gaseous CoCl2(PMe3), name: dichloro(trimethylphosphine)cobalt by PBE0-D3(BJ)//ωB97X-D3(BJ) (remark: not checked against measurements) -> vertical ionization energy 8.51 eV, adiabatic ionisation potential (AIP) 8.00 eV, EA_vert 1.36 eV, AEA 1.62 eV, vertical electron detachment energy of the anion 1.95 eV